Simulation summary

beta-Si3N4, Y substituting for Si (Y_Si), charge -2, spin 1/2, about Cs symmetry, nucleus: N with 3 Si at 1.71 to 1.76 Å, 3.25 Å from the atom with the most spin; r2SCAN on HSE06 geometries (remark: this charge is never the stable one); ¹⁴N nuclear quadrupole coupling constant: -1.88 MHz; net unpaired spin inside the atomic Voronoi polyhedron: 0.079 electrons
wurtzite GaN (P6_3mc), O–F defect pair (O_N–F_i), charge +1, spin 1/2, about C1 symmetry, nucleus: N with 4 Ga at 1.93 to 1.96 Å, 2.77 Å from the atom with the most spin; r2SCAN on HSE06 geometries (remark: this charge is never the stable one); ¹⁴N nuclear quadrupole coupling constant: 0.21 MHz; net unpaired spin inside the atomic Voronoi polyhedron: 0.079 electrons